| crystal | space group | case | functional | net magnetic moment μ [μ_B/atom] |
|---|---|---|---|---|
| Ba2RuO2Se2 | C2/m, #12 | (010)-oriented surface, t_film = 4.0 Å | DFT-HSE06 | 0.3 |